Simulation summary

formula  space group  method  remark  result
Ca3Mn2O7  Cmc2_1  Boltzmann equation in r²SCAN+U  without scattering by spins  κ_lat anisotropy ratio (max/min) at 300 K from BTE calculations using r2SCAN with a Hubbard U correction 1.19; minimum over directions of the lattice thermal conductivity κl at 300 K from Boltzmann transport using r2SCAN with a Hubbard U correction 4.24 W/m-K; average κ_lat (r2SCAN+U, 300 K) 4.71 W/m-K
manganese gallate  Imma  Boltzmann equation in r²SCAN+U  without scattering by spins  κ_lat anisotropy ratio (max/min) at 300 K from BTE calculations using r2SCAN with a Hubbard U correction 1.08; minimum over directions of the lattice thermal conductivity κl at 300 K from Boltzmann transport using r2SCAN with a Hubbard U correction 15.97 W/m-K; κl,avg (300 K, phonon BTE, r2SCAN+U) 16.62 W/m-K; average κ_lat (r2SCAN+U, 300 K, grain size 50 nm) 6.4 W/m-K